- reaction WF₂Cl(g) + e⁻ → WFCl⁺(g) + F(g) + 2e⁻: B2GP-PLYP-D3(BJ)//ωB97X-D3(BJ) (remark: not checked against measurements) thermochemical onset at 0 K 13.75 eV
- reaction (CF₃)₂CHOH(g) + e⁻ → CF₃CH(CF₂)OH⁺(g) + F(g) + 2e⁻, parent molecule: hexafluoroisopropanol: ωB97M-V//ωB97X-D3(BJ) thermochemical onset at 0 K 13.59 eV
- reaction Co(CO)₂(NO)(NH₃)(g) + e⁻ → Co(CO)(NO)(NH₃)(g) + CO⁺(g) + 2e⁻: ωB97M-V//ωB97X-D3(BJ) (remark: not checked against measurements; spin-contaminated) thermochemical onset at 0 K 15.22 eV
- gas-phase dissociative ionization e⁻ + IrCp(CO)(NCMe) → IrCp(CO)⁺ + MeCN + 2 e⁻, NCMe: acetonitrile: r2SCAN-D4//ωB97X-D3(BJ) (remark: not checked against measurements) thermochemical onset at 0 K 8.77 eV
- Cd⁺ + F⁻ ion-pair channel in gas-phase electron–CdF collisions: B2GP-PLYP-D3(BJ)//ωB97X-D3(BJ) (remark: not checked against measurements) thermochemical onset at 0 K 7.95 eV
- gas-phase dissociative electron attachment e⁻ + MoCp2F2 → MoCp2F + F⁻: PBE0-D3(BJ)//ωB97X-D3(BJ) (remark: not checked against measurements) thermochemical onset at 0 K 0.62 eV
- reaction As(SH)₂(g) + e⁻ → As(SH)(g) + SH⁺(g) + 2e⁻: PBE0-D3(BJ)//ωB97X-D3(BJ) (remark: not checked against measurements) thermochemical onset at 0 K 12.95 eV
- gas-phase dissociative ionization e⁻ + GaMe2(OiPr) → GaMe2 + OiPr⁺ (rearranged) + 2 e⁻: r2SCAN-D4//ωB97X-D3(BJ) (remark: not checked against measurements) thermochemical onset at 0 K 9.62 eV
- gas-phase dissociative ionization e⁻ + Se(NMe2)(OH) → Se(NMe2) + OH⁺ + 2 e⁻: PBE0-D3(BJ)//ωB97X-D3(BJ) (remark: not checked against measurements) thermochemical onset at 0 K 15.44 eV
- the gas-phase dissociative ionization e⁻ + AlMe(NEtMe) → Al(NEtMe) + CH3⁺ + 2 e⁻: ωB97M-V//ωB97X-D3(BJ) (remark: not checked against measurements) thermochemical onset at 0 K 11.27 eV
- gas-phase dissociative ionization e⁻ + GaBr3(NHMe2) → GaBr2(NHMe2)⁺ + Br + 2 e⁻: ωB97M-V//ωB97X-D3(BJ) (remark: not checked against measurements) thermochemical onset at 0 K 10.09 eV
- the gas-phase dissociative electron attachment e⁻ + SiEt3Cl → SiEt2Cl⁻ + C2H5: r2SCAN-D4//ωB97X-D3(BJ) (remark: not checked against measurements) thermochemical onset at 0 K 2.01 eV
- gas-phase dissociative electron attachment e⁻ + Ru(MeCp)H → RuH + MeCp⁻: PBE0-D3(BJ)//ωB97X-D3(BJ) (remark: not checked against measurements) thermochemical onset at 0 K 2.03 eV
- dissociative electron attachment to gas-phase CFI₂ yielding CI₂⁻ + F: PBE0-D3(BJ)//ωB97X-D3(BJ) (remark: not checked against measurements) thermochemical onset at 0 K 2.12 eV
- gas-phase dissociative ionization e⁻ + Rh(PMe3) → Rh⁺ + PMe3 + 2 e⁻: B2GP-PLYP-D3(BJ)//ωB97X-D3(BJ) (remark: not checked against measurements; an atom's spin-orbit lowering may be too small) thermochemical onset at 0 K 9.83 eV
- the gas-phase dissociative ionization e⁻ + CNMe → CH2NC⁺ + H + 2 e⁻, parent molecule: methyl isocyanide: CCSD(T)//ωB97X-D3(BJ) thermochemical onset at 0 K 13.44 eV
- gas-phase dissociative ionization e⁻ + InMeI2 → InMeI + I⁺ + 2 e⁻: r2SCAN-D4//ωB97X-D3(BJ) (remark: not checked against measurements) thermochemical onset at 0 K 13.15 eV
- reaction TiCl₂(NH₃)(g) + e⁻ → TiCl₂(g) + NH₃⁺(g) + 2e⁻: ωB97M-V//ωB97X-D3(BJ) (remark: not checked against measurements) thermochemical onset at 0 K 11.38 eV
- gas-phase dissociative ionization e⁻ + BMe3(OH2) → BMe3⁺ + H2O + 2 e⁻: CCSD(T)//ωB97X-D3(BJ) (remark: not checked against measurements) thermochemical onset at 0 K 10.01 eV
- polar dissociation of an isolated SiF₃(NH₃) molecule to SiF₂(NH₃)⁺ and F⁻ by electron impact: ωB97M-V//ωB97X-D3(BJ) (remark: not checked against measurements) thermochemical onset at 0 K 8.90 eV
- gas-phase dissociative electron attachment e⁻ + FeCpCl → FeCp⁻ + Cl: r2SCAN-D4//ωB97X-D3(BJ) (remark: not checked against measurements) thermochemical onset at 0 K 3.97 eV
- gas-phase dissociative electron attachment e⁻ + AlMeCl → AlMe + Cl⁻: PBE0-D3(BJ)//ωB97X-D3(BJ) (remark: not checked against measurements) thermochemical onset at 0 K 0.21 eV
- reaction MoHF₂(g) + e⁻ → MoHF⁺(g) + F(g) + 2e⁻: B2GP-PLYP-D3(BJ)//ωB97X-D3(BJ) (remark: not checked against measurements) thermochemical onset at 0 K 13.88 eV
- dissociative electron attachment to gas-phase C₂F₅CH=CH₂ forming CF₃CFCHCH₂⁻ + F, parent molecule: 3,3,4,4,4-pentafluoro-1-butene: PBE0-D3(BJ)//ωB97X-D3(BJ) (remark: not checked against measurements) thermochemical onset at 0 K 2.80 eV
- the gas-phase dissociative electron attachment e⁻ + SeO2Br2 → SeOBr2⁻ + O: CCSD(T)//ωB97X-D3(BJ) (remark: not checked against measurements) thermochemical onset at 0 K -0.54 eV
- the gas-phase dissociative ionization e⁻ + NHiPr → iPr + NH⁺ + 2 e⁻, parent molecule: isopropylaminyl radical: PBE0-D3(BJ)//ωB97X-D3(BJ) (remark: not checked against measurements; a ground state's spin is unsure) thermochemical onset at 0 K 16.96 eV
- polar dissociation of an isolated SeHBr molecule to SeBr⁺ and H⁻ by electron impact: CCSD(T)//ωB97X-D3(BJ) (remark: not checked against measurements) thermochemical onset at 0 K 11.39 eV
- the gas-phase dissociative electron attachment e⁻ + Bi(OMe)3 → Bi(OMe)2 + OCH3⁻: B2GP-PLYP-D3(BJ)//ωB97X-D3(BJ) (remark: not checked against measurements) thermochemical onset at 0 K 1.30 eV
- appearance of F⁺ from gaseous CFCl under electron impact (co-products: CCl + 2 e⁻): ωB97M-V//ωB97X-D3(BJ) thermochemical onset at 0 K 22.45 eV
- neutral loss of NH₂ on electron ionization of gaseous WF(NH₂) (products: WF⁺ + NH₂ + 2 e⁻): B2GP-PLYP-D3(BJ)//ωB97X-D3(BJ) (remark: not checked against measurements; a ground state's spin is unsure) thermochemical onset at 0 K 12.55 eV
- the gas-phase ion-pair formation e⁻ + PH2I → PH2⁺ + I⁻ + e⁻: ωB97M-V//ωB97X-D3(BJ) (remark: not checked against measurements) thermochemical onset at 0 K 8.85 eV
- gas-phase ion-pair formation e⁻ + SiPh → Si⁺ + Ph⁻ + e⁻: B2GP-PLYP-D3(BJ)//ωB97X-D3(BJ) (remark: not checked against measurements) thermochemical onset at 0 K 10.54 eV